{"formula": "transition state of the gas-phase protolysis NbH3Cp2 + HCl → NbH2Cp2Cl + H2", "case": "singlet pathway", "xc": "ωB97X-D3(BJ)", "Nb-H distance (breaking bond) [Å]": 2.51, "Nb-H Mayer bond order (breaking bond)": 0.17, "H-Cl distance (breaking bond) [Å]": 2.30, "H-Cl Mayer bond order (breaking bond)": 0.05, "Nb-Cl distance (forming bond) [Å]": 3.08, "Nb-Cl Mayer bond order (forming bond)": 0.45}